Calculated properties

r2SCAN+rVV10 run on bare Si(100) with tilted surface dimers in a p(2×2) arrangement, etch step (*Si)2(*SiBr)SiBr → the surface without it + SiBr2(g) (SiBr2 leaving, with its neighbour's Br; once the site has reacted with 1 Br2), A = 1.18 nm² per surface cell (remark: for the first to leave a perfect terrace) finished: zero-point correction to the reaction energy (to the separated products) = -0.12 eV